Calculated properties

1. monoclinic zirconium(IV) oxide (space group No. 14), C–Ga complex (C_O–Ga_Zr), charge +1, at a 3-fold site of O, C1 symmetry, atom: the defect's C, with 2 O, 1 Ga and 1 Zr as neighbours: r²SCAN (remark: the structure may be metastable in r2SCAN) single-atom (Einstein) wavenumber (stiffest axis, with all other atoms held) 902 cm-1, single-atom (Einstein) wavenumber (middle axis, with all other atoms held) 719 cm-1, single-atom (Einstein) wavenumber (softest axis, with all other atoms held) 571 cm-1
2. wurtzite zinc monoxide, Cu–Na complex (Cu_Zn–Na_Zn), charge -1, Cs symmetry, atom: the defect's Na, with 4 O as neighbours: r²SCAN single-atom (Einstein) wavenumber (stiffest axis, with all other atoms held) 282 cm-1, single-atom (Einstein) wavenumber (middle axis, with all other atoms held) 277 cm-1, single-atom (Einstein) wavenumber (softest axis, with all other atoms held) 272 cm-1